Simulation summary

compound; space group; functional; result
MgFeRh₄Ga₂; P4/mmm; r2SCAN + SOC; "Fe orbital magnetic moment (spin quantization axis along c) 0.057 μB; Rh orbital magnetic moment (spin quantization axis along c) 0.015 μB; orbital moment μL of Fe for spins parallel to the a axis 0.057 μB; orbital moment μL of Rh for spins parallel to the a axis 0.014 μB"
HfCoSi; Pnma; r2SCAN + SOC; "μ_orb of Hf (spins ∥ b) 0.006 μB; orbital moment μL of Hf for spins parallel to the a axis 0.003 μB"
La2FeAgC; P4/mmm; r2SCAN + SOC; Ag orbital magnetic moment (spin quantization axis along c) -0.002 μB
YMn₂Al₉; P6/mmm; r2SCAN + SOC; "Mn orbital magnetic moment (spin quantization axis along c) 0.015 μB; μ_orb of Mn (spins ∥ b) 0.021 μB"